First-principles data

Formula  Space group  Case  Method  Result  experiment
cubic CsPbBr$_{3}$  Pm$\bar{3}$m, no. 221  -  PW91  calculated band-gap energy 1.78 eV  -
ZrTiO4  P2/c  V substituting for Zr, 1 in 6  HSE  calculated electronic gap between occupied and empty levels 3.160 eV; total magnetization of the cell 1 Bohr magnetons; largest atomic spin magnetic moment 0.731 Bohr magnetons  -
BaSr$_{2}$O$_{3}$  P$\bar{3}$m1, no. 164  -  HSE06@PBE  calculated band-gap energy 4.29 eV  -
Li$_{2}$CdSnGe$_{2}$ (11$\bar{2}$0) surface  R3m, no. 160  thickness t = 6.7 Å  GGA-PBE  near-Fermi-level density of states (DOS, window half-width ≈ 0.2 eV) 0.421 states/eV per atom  -
β-Si3N4  P63/m  (0001) surface, 5.9 Å film  DFT-LDA  electron affinity χ 4.07 eV  Si3N4 (amorphous): electron affinity = 2.1 eV
Zr$_{3}$MoC$_{4}$  C2/m, no. 12  Sc-on-Zr substitution (Sc$_{\mathrm{Zr}}$) (site 2 of 2), doped with 16.7% scandium  PBE+SOC  near-Fermi-level density of states (DOS, window half-width ≈ 0.4 eV) 0.296 states/eV per atom  -
ordered PbSe$_{0.5}$Te$_{0.5}$ (11$\bar{2}$0) surface  R$\bar{3}$m, no. 166  thickness t = 9.0 Å  RPBE  electron affinity χ 3.60 eV  -
BaHfO2  R3m  (11-20) surface, 5.5 Å film  DFT-LDA  surface energy γ 0.47 J m-2  -